Calculated properties

* MnIr<sub>3</sub>Al<sub>2</sub> (P-3m1, trigonal): HISS magnetic moment 0.8 μB per atom
* Sc<sub>2</sub>HfIr<sub>2</sub> (P-3m1, trigonal): PET-MAD-S 1.6 (machine-learned potential) (remark: without LO-TO splitting) highest zone-center phonon 248 cm⁻¹